r2SCAN meta-GGA predicts that Y6Zr21C26 (Fm-3m, cubic) has a formation enthalpy of -0.8 eV/atom.

r2SCAN meta-GGA predicts that the (010) surface plane of NaScSiO4 (Pnma, orthorhombic) (remark: may be polar) has a surface energy per unit area of 1.3 J m-2.

r2SCAN meta-GGA predicts that hafnium silicon selenide (HfSiSe) (P4/nmm, tetragonal) has a shear elastic modulus of 44 GPa and a Young's modulus E of 103 GPa.

r2SCAN meta-GGA gives a neutral Ni vacancy in WNiPt (Ama2) (Ni-rich) a defect formation enthalpy ΔHf of 1.8 eV.

HSE06 hybrid DFT gives Rb15Sc7Ir8O30 (C2/m) a net magnetization of 0.0 μB/atom.

r2SCAN+rVV10 predicts that the (102) surface plane of Ru2ZnSn (P4/mmm, tetragonal) has a work function Φ of 4.7 eV.

r2SCAN+rVV10 predicts that Rb4Na2Li2SrCa7I24 (P1, triclinic) has a bulk modulus B of 13 GPa.

r2SCAN meta-GGA gives La2BeB7 (P4bm, tetragonal) a net magnetization of 0.0 μB/atom.